First-principles data

Crystal & Symmetry & Functional & Remark & Net moment [μB/atom] \\
\hline
Ge3 Mn5 N8 & P2221 & r2SCAN & - & 0.2 \\
VFe2Be & Fm-3m & r2SCAN & - & 0.2 \\
Al5 Fe2 V1 & I4/mmm & r2SCAN & the magnetic order is undecided & 0.0 \\
LiCl·6H2O & P-4 & r2SCAN+D3 & - & 0.0 \\
ordered NaMg0.5Hg1.5 & P63/mmc & r2SCAN & - & 0.0 \\
Cl1 H4 O1 P1 & Cm & r2SCAN+D4 & - & 0.0 \\
chromium oxybromide (CrOBr) & Pmmn & r2SCAN+U+rVV10 & the magnetic order is undecided & 1.0 \\
Al3 Ir1 Sc2 & P63/mmc & r2SCAN & - & 0.0 \\